{"formula": "ZrHfO4", "sg": "#7", "case": "silicon–gallium complex (Si(Hf)–Ga(Hf)), polar orthorhombic phase, Hf and Zr in alternate (001) planes, charge 0, spin 1/2, about C1 symmetry, nucleus: Zr with 7 O at 2.04 to 2.33 Å, 3.45 Å from the atom with the most spin", "xc": "HSE", "remark": "a lower, rearranged state exists; the isotropic part is numerically unsure by about 3 MHz; the isotropic part lacks core polarization", "⁹¹Zr principal hyperfine coupling constant of smallest magnitude [MHz]": 3.63, "zirconium-91 principal hyperfine coupling (intermediate in magnitude) [MHz]": 3.99, "zirconium-91 principal hyperfine coupling (largest in magnitude) [MHz]": 4.38}
{"formula": "m-ZrO2", "case": "zirconium-site osmium, charge -3, spin 1/2, about C1 symmetry, nucleus: Zr with 7 O at 2.10 to 2.25 Å, 2.9 Å from the atom with the most spin", "xc": "HSE", "remark": "hardly checked against measurements for such a metal; this charge is never the stable one; the isotropic part is numerically unsure by about 3 MHz; the isotropic part lacks core polarization", "⁹¹Zr principal hyperfine coupling constant of smallest magnitude [MHz]": -1.04, "zirconium-91 principal hyperfine coupling (intermediate in magnitude) [MHz]": -4.46, "zirconium-91 principal hyperfine coupling (largest in magnitude) [MHz]": -5.48}
{"formula": "ZrSiO4", "sg": "I41/amd", "case": "vacancy of O next to interstitial H, charge -2, spin 1/2, about C1 symmetry, nucleus: Zr with 1 H at 1.87 Å and 6 O at 2.23 to 2.66 Å, with the most spin", "xc": "HSE", "remark": "hardly checked against measurements for such a metal; much of the isotropic part may be the PAW potential's error; the isotropic part is numerically unsure by about 3 MHz; the orbital term is left out, and may be large; the isotropic part lacks core polarization", "⁹¹Zr principal hyperfine coupling constant of smallest magnitude [MHz]": 45.3, "zirconium-91 principal hyperfine coupling (intermediate in magnitude) [MHz]": 60.6, "zirconium-91 principal hyperfine coupling (largest in magnitude) [MHz]": 90.9}